Computed values

r2SCAN+rVV10 run on hydroxylated monoclinic ZrO2(-111) facet bearing 4.5 bridging OH groups per square nanometer, MoCl5 adsorbed on a full inhibitor layer of bis(dimethylamino)dimethylsilane (bound by SiMe2(NMe2)2 + H* → SiC4H12N* + C2H7N; 2.3 per nm²), less one molecule per cell,, 1.33 nm² cell finished: shortest Cl–Zr distance between the molecule and the surface (Cl in the molecule, Zr in the surface) = 2.68 Å, shortest Mo–O distance between the molecule and the surface (Mo in the molecule, O in the surface) = 1.76 Å, elevation of the precursor's Mo above the highest non-hydrogen atom of the undisturbed layer = -1.0 Å, adsorbate net charge from Bader analysis = -0.59 e